Cr2TiH6 (#71)
functional: r²SCAN
volumetric mass density: 4.31 g/cm³
formation energy with respect to competing phases: -1 meV/atom
E_coh: 3.04 eV/atom
electronic density of states at the Fermi level N(EF): 0.28 per eV per atom

RbPbF3 (Pnma)
functional: r²SCAN
volumetric mass density: 5.73 g/cm³
formation energy with respect to competing phases: 39 meV/atom
E_coh: 3.90 eV/atom

GaFeN2 (#122)
functional: r²SCAN
volumetric mass density: 5.63 g/cm³
formation energy with respect to competing phases: 56 meV/atom
E_coh: 4.61 eV/atom

NbMnSr2O6 (#139)
functional: r²SCAN
volumetric mass density: 5.58 g/cm³
formation energy with respect to competing phases: 9 meV/atom
E_coh: 5.99 eV/atom
electronic density of states at the Fermi level N(EF): 0.12 per eV per atom

Pt2ULi2 (#139)
functional: r²SCAN
volumetric mass density: 12.29 g/cm³
formation energy with respect to competing phases: 53 meV/atom
E_coh: 4.62 eV/atom
electronic density of states at the Fermi level N(EF): 0.65 per eV per atom

TaCs2OI5 (#107)
functional: r2SCAN+rVV10
volumetric mass density: 4.93 g/cm³
formation energy with respect to competing phases: 68 meV/atom
E_coh: 3.67 eV/atom

AuPt3Gd2Ge4 (#115)
functional: r²SCAN
volumetric mass density: 12.18 g/cm³
formation energy with respect to competing phases: 10 meV/atom
E_coh: 5.24 eV/atom
electronic density of states at the Fermi level N(EF): 0.45 per eV per atom

PbO2H2 (#31)
functional: r2SCAN+rVV10
volumetric mass density: 6.62 g/cm³
E_coh: 3.80 eV/atom
observed: PbO2H2 (phase not stated): density = 5.69 g/cm³

CuAgBaS2 (#119)
functional: r²SCAN
volumetric mass density: 5.89 g/cm³
formation energy with respect to competing phases: 92 meV/atom
E_coh: 3.96 eV/atom

ZnCuPt (#107)
functional: r²SCAN
volumetric mass density: 13.53 g/cm³
E_coh: 4.01 eV/atom
electronic density of states at the Fermi level N(EF): 0.23 per eV per atom

CrAlBe3N5 (#4)
functional: r²SCAN
volumetric mass density: 3.37 g/cm³
formation energy with respect to competing phases: 147 meV/atom
E_coh: 5.20 eV/atom

C2H4O2Se (#4)
functional: r2SCAN+D3
volumetric mass density: 2.08 g/cm³

FeRh4Al3 (I4/mmm)
functional: r²SCAN
volumetric mass density: 8.59 g/cm³
E_coh: 5.59 eV/atom
electronic density of states at the Fermi level N(EF): 0.242 per eV per atom

MoLi2O4 (#5)
functional: r²SCAN
volumetric mass density: 3.05 g/cm³
formation energy with respect to competing phases: 36 meV/atom
E_coh: 5.16 eV/atom
observed: MoLi2O4 (R-3): density = 3.03 g/cm³ (single crystal)

Ir16Mn10P3 (#123)
functional: r²SCAN
volumetric mass density: 15.41 g/cm³
formation energy with respect to competing phases: 23 meV/atom
E_coh: 5.84 eV/atom
electronic density of states at the Fermi level N(EF): 0.47 per eV per atom

BaTe2 (#140)
functional: PBE
volumetric mass density: 5.49 g/cm³
E_coh: 3.45 eV/atom